First-principles data

formula  system  theory  remark  result
the reaction RuOF2* → RuOF* + F* on Ru(0001)  -  rev-vdW-DF2  this method puts whole depositions too far uphill  reaction energy at infinite separation of the adsorbed species -0.18 eV
Mo (110), bare  reaction MoO2Br2 → MoO2Br* + Br* at a full inhibitor layer of bis(dimethylamino)dimethylsilane (bound by SiMe2(NMe2)2 → SiC6H17N2* + ½ H2; 2.0 per nm²), slab cell with a surface area of 1.54 nm²  rev-vdW-DF2//r2SCAN+rVV10  not checked against measurements; the inhibitors move aside, over an unknown barrier  reaction energy from the separated reactants to the adsorbed products -4.32 eV